DFT results

At the r²SCANh level, Cu2RbS3 (space group #63) shows a magnetization M of 0.00 Bohr magnetons per atom.
At the r2SCAN level, the (101) surface of Ti5Si4 (space group P41212) shows a surface energy of 2.09 J/m².